DFT results

Formula; Case; Theory; Remark; Result
HCOOH(ads) → CHOH(ads) + O(ads) on Ru(0001) at a F precoverage of 11.8 nm⁻²; 1.02 nm² cell; rev-vdW-DF2; this method missed its lab check on clean surfaces' barriers; "activation barrier from the adsorbed reactant 1.71 eV; reverse activation barrier from the separately adsorbed products 0.49 eV; energy of the transition state relative to the gas-phase reactant 0.36 eV; energy of the transition state less that on the clean surface, both relative to the gas 0.62 eV"
dissociation of adsorbed Ir(acac)(CO)₂ into adsorbed Ir(acac)(CO) and CO on Ir(211) holding 4.4 Al adatoms per nm²; 1.82 nm² cell, acac: acetylacetonate; rev-vdW-DF2; "this method missed its lab check on clean surfaces' barriers; an adsorbed state may be short-lived; only an estimate, as no saddle converged"; activation barrier from the adsorbed reactant 0.96 eV
breakdown of Mo(CO)₆ already adsorbed on molybdenum (321) into Mo(CO)₅* and CO*; -; RPBE//rev-vdW-DF2; -; "activation barrier from the adsorbed reactant 0.01 eV; energy of the transition state relative to the gas-phase reactant -2.39 eV"
the reaction CH2CH(CH)O* → CHCH(CH)O* + H* on Rh(100); -; r²SCAN+rVV10//rev-vdW-DF2; the same calculation in rev-vdW-DF2 missed its lab check; activation barrier from the adsorbed reactant 0.61 eV